[DFT (PBEsol)] NiAg (space group R-3m, No. 166), (10-10) face, d_slab = 3.9 Å: surface energy = 1.56 J/m²
[PET-OMAD-S (machine-learned potential)] D03 TaW3, (1 1 0) face, d_slab = 4.5 Å: surface energy = 3.21 J/m²